{"compound": "In2Al5As5Sb2", "space_group": "R3m", "method": "PET-OMAD-S (machine-learned potential)", "K_0 [GPa]": 57}